* interstitial hydrogen in amorphous indium tin zinc oxide (In:Sn:Zn = 3:1:2), number of atoms: 145, sample index: 6: HISS + transition-state theory with r2SCAN prefactors (remark: a learned potential made the glass; the activation energy is too high, to judge by measurements on In-Ga-Zn oxides) activation energy of the defect's diffusivity (charge +1, 100 to 400 °C) 1.21 eV, log10 of the diffusivity's Arrhenius prefactor in cm²/s (charge +1, 100 to 400 °C) -0.9
* interstitial hydrogen in amorphous indium gallium zinc oxide (In:Ga:Zn = 2:2:1), number of atoms: 168, sample index: 6: DD-PBE0 + transition-state theory with r2SCAN prefactors (remark: a learned potential made the glass; the activation energy is too high, to judge by measurements; corrected for the glass's own relaxation) activation energy of the defect's diffusivity (charge +1, 100 to 400 °C) 1.11 eV, log10 of the diffusivity's Arrhenius prefactor in cm²/s (charge +1, 100 to 400 °C) -1.7
* interstitial H in amorphous In-Sn-Zn oxide (In:Sn:Zn = 1:1:1), 150-atom sample no. 1: HSE06 (relaxed in HSE06) + transition-state theory with r2SCAN prefactors (remark: a learned potential made the glass; the activation energy is too high, to judge by measurements on In-Ga-Zn oxides) activation energy of the defect's diffusivity (charge +1, 100 to 400 °C) 1.44 eV, log10 of the diffusivity's Arrhenius prefactor in cm²/s (charge +1, 100 to 400 °C) -1.8